Simulation summary

C18H12Br4 (P-1), at 6 GPa / r²SCAN+D3(BJ) / longest distance from C to its first shell of neighbours 1.428 Å / change in volume -22.37 %
GaPd3 (Pm-3m, no. 221) / GGA-PBEsol / elastic constant C44 80.96 GPa / Poisson's ratio (Hill average) 0.373 / longitudinal speed of sound in a polycrystal 4.811 km/s / transverse speed of sound in a polycrystal 2.168 km/s / elastic Debye temperature 299.5 K
disodium selenate (Cmcm, no. 63), uniaxially strained by +1.5% along [010], zero transverse strain / r²SCAN / mean electron effective mass 0.56 m_e
CuRuW (I4mm, no. 107), (110)-plane biaxial strain: +2%, cell clamped out of plane / r²SCAN (remark: doubtful) / energy relative to the unstrained cell 19.79 meV/atom
InB3P3As (Cm) / HSE / calculated band gap 0.51 eV
GaAl3B2N6 (P3m1) / HSE06@PBE / calculated smallest direct gap 5.010 eV
AgFeSc2 (P4/mmm, no. 123) / vdW-DF-cx / density of states within about 0.2 eV of the Fermi level 0.539 states/eV per atom / mean Fermi velocity 4.389 10⁵ m/s
CaAgTeF (P4/nmm), -1% uniaxial strain along [001] / DD-r²SCANH / calculated band gap 2.58 eV
ordered Cs0.75Rb0.25Cl (Im-3m, no. 229) / PET-MAD-S 1.6 (machine-learned potential) / bulk modulus 17 GPa
ReTiSe4 (P2/m, no. 10), using the TiMnSe4 cell parameters / r²SCAN+rVV10 / density of states within about 0.2 eV of the Fermi level 0.665 states/eV per atom
GaZnAsS (R3m, no. 160), (0001)-plane biaxial strain: +1.6% / HSE / calculated band gap 1.77 eV
Co7Rh (P-6m2, no. 187) / HISS / calculated band gap 0.00 eV
Be2Zn2STe3 (R3m), +3.38% shear strain between [11-20] and [0001] / HSE / calculated band gap 1.67 eV
Pt3MoS8 (C2/m, no. 12) / BEEF-vdW (remark: doubtful: it includes the strain energy of another functional's geometry) / formation energy -0.35 eV/atom
uranium diantimonide (Pnma, no. 62) / v2-sregTM / net magnetic moment 0.72 μB/atom
AlNi4Zr5 (P4/m, no. 83) / r²SCAN / density of states within about 0.2 eV of the Fermi level 0.618 states/eV per atom